r²SCAN-D4//ωB97X-D3(BJ) predicts that the gas-phase dissociation NiCl2(SMe2) → NiCl(SMe2) + Cl (remark: not checked against measurements) has a bond dissociation energy D_0 of 3.44 eV. r²SCAN-D4//ωB97X-D3(BJ) gives the gas-phase dissociation GeMe(OH)3 → GeMe(OH)2 + OH (remark: not checked against measurements) a bond dissociation energy D_0 of 4.35 eV.